Calculated properties

Calculations on Ni2Rh(013) surface [Immm] with r²SCAN yield a vacuum work function of 4.89 eV.
With rev-vdW-DF2, we obtain for Zn3SbBr3 [Pm] a ΔH_f of -0.53 eV atom⁻¹.
With r2SCAN+rVV10, we obtain for ordered Sn0.5Ge0.5O2 [P2/c] a bulk modulus K of 233 GPa.
With strained cells' stresses (r2SCAN+rVV10), we obtain for Cd4BeSe5 [I-4] a longitudinal modulus used as AMSET input of 84 GPa.